DFT results

With r2SCAN+rVV10, we obtain for the (110) facet of BaSrAuAs in F-43m, cubic (terminated by BaSrAuAs over BaSrAuAs, from the bulk band edges) an E_vac − E_CBM of 2.44 eV.

With r2SCAN, we obtain for the (10-11) surface of CaIr2O6 in P-31m (ending in O over O and Ir, from the bulk band edges) an E_vac − E_CBM of 5.16 eV.

With HSE06, we obtain for the (001) facet of BaIn2P2 in P21/m, monoclinic (terminated by Ba over In, from the bulk band edges) an E_vac − E_CBM of 2.66 eV.

Calculations on the (40-1) facet of C9H6CoN6O2 in C2/m, monoclinic (terminated by N (out of C2H4N) over 3 N (out of C2N3), 2 C (out of C2N3), H2N, N, 2 O, C, C2H4 (out of C2H4N) and 2 C, from the bulk band edges) with r2SCAN+rVV10 yield an E_vac − E_CBM of 4.19 eV.

With r2SCAN, we obtain for the (102) surface of Na2SrMg(PO4)2 in C2/c (ending in Na (out of Na2SrMgO2) over O, O, O, P, NaSrMgO2 (out of Na2SrMgO2) and P, from the bulk band edges) an E_vac − E_CBM of -1.20 eV.

With HSE06, we obtain for the (100) facet of SrFeP2O7 in P21/c, monoclinic (terminated by SrO over PO, from the bulk band edges) an E_vac − E_CBM of 0.17 eV.

With r2SCAN, we obtain for the (001) facet of Na3BeAlSi2O8 in P21212, orthorhombic (terminated by BeO2 over 2 Na, from the bulk band edges) an E_vac − E_CBM of 1.09 eV.

Calculations on the (101) surface of AgCuHgSiS4 in I-4 (ending in half a plane of Hg over S, from the bulk band edges) with r2SCAN yield an E_vac − E_CBM of 4.72 eV.

Calculations on the (100) facet of AuSc3O6 in P-1, triclinic (terminated by O over Sc, from the bulk band edges) with r2SCAN yield an E_vac − E_CBM of 3.55 eV.

With r2SCAN+rVV10, we obtain for the (110) facet of C20H32CdN4O6S2 in P-1, triclinic (terminated by OH2 over OH2 and CH, from the bulk band edges) an E_vac − E_CBM of 2.93 eV.

With r2SCAN, we obtain for the (100) facet of SrCa(CO3)2 in Pmc21, orthorhombic (terminated by O over SrCO, from the bulk band edges) an E_vac − E_CBM of 1.66 eV.

Calculations on the (20-1) surface of Ag2CrO2(PO4) in C2/m (ending in 2 Ag over O, from the bulk band edges) with r2SCAN yield an E_vac − E_CBM of 5.69 eV.

With HSE06, we obtain for the (130) facet of MgAl2O4 in Cmcm, orthorhombic (terminated by MgO over 2 O, from the bulk band edges) an E_vac − E_CBM of -0.51 eV.

Calculations on the (110) surface of MgCdZn2S4 in I-42m (ending in Zn2S2 over MgCdS2, from the bulk band edges) with HSE06 yield an E_vac − E_CBM of 3.88 eV.

With r2SCAN, we obtain for the (011) facet of BeSiAsP in I212121, orthorhombic (terminated by half a layer of As over Be, from the bulk band edges) an E_vac − E_CBM of 3.82 eV.

With HSE06, we obtain for the (311) facet of CaMnF6 in Fm-3m, cubic (terminated by F over half a layer of Ca and 2 F, from the bulk band edges) an E_vac − E_CBM of 5.55 eV.

Calculations on the (110) facet of AgInCr4Se8 in F-43m, cubic (terminated by Cr over 2 Se, from the bulk band edges) with r2SCAN yield an E_vac − E_CBM of 5.06 eV.

Calculations on the (010) facet of BaCr10S16 in P-1, triclinic (terminated by 2 S over 2 Cr, from the bulk band edges) with HSE06 yield an E_vac − E_CBM of 5.07 eV.

Calculations on the (10-1) surface of Mg5CrS6 in C2/m (ending in S over Mg5CrS4, from the bulk band edges) with r2SCAN yield an E_vac − E_CBM of 2.96 eV.

With HSE06, we obtain for the (100) facet of La2CuSbS5 in Ima2, orthorhombic (terminated by half a layer of S over LaCu, from the bulk band edges) an E_vac − E_CBM of 4.25 eV.

With r2SCAN, we obtain for the (0001) facet of K2TiF6 in P-3m1, trigonal (terminated by K over 3 F, from the bulk band edges) an E_vac − E_CBM of 3.00 eV.

Calculations on the (11-1) facet of Sn2OF5 in C2/m, monoclinic (terminated by F over SnO, from the bulk band edges) with r2SCAN yield an E_vac − E_CBM of 6.02 eV.

With r2SCAN+rVV10, we obtain for the (001) surface of Rb3SmP2S8 in P21 (ending in Rb over S, from the bulk band edges) (remark: 4f levels left out) an E_vac − E_CBM of 2.29 eV.

Calculations on the (111) facet of Na2Mn(SO4)2 in C2/c, monoclinic (terminated by Na over O, from the bulk band edges) with HSE06 yield an E_vac − E_CBM of 0.13 eV.